Crystal, Symmetry, Functional, Mean density of states in a window of roughly ±0.2 eV centred on EF [states/eV per atom]
YGa2Si2, "C2/m, No. 12", LDA+SOC, 0.437